DFT results

cubic spinel cadmium indate, +2.4% biaxial strain parallel to (111), zero out-of-plane strain; r2SCAN meta-GGA; elastic strain energy 15.98 meV atom⁻¹; average in-plane stress (σxx + σyy)/2 (tensile > 0) 7.272 GPa